DFT results

| formula | symmetry | theory | plasma frequency [eV] | rms Fermi velocity [×10⁵ m/s] | resistivity times mean free path [×10⁻¹⁶ Ω m²] | lowest plasma frequency [eV] | highest plasma frequency [eV] | resistivity times mean free path along best axis [×10⁻¹⁶ Ω m²] |
|---|---|---|---|---|---|---|---|---|
| Zr2Ti3In3 | Immm | DFT (r2SCAN) | 2.25 | 2.61 | 27.3 | 1.84 | 2.88 | 17.9 |
| FeNi6Zn5 | #65 | DFT (r2SCAN) | 3.62 | 4.07 | 16.9 | 2.88 | 4.60 | 11.0 |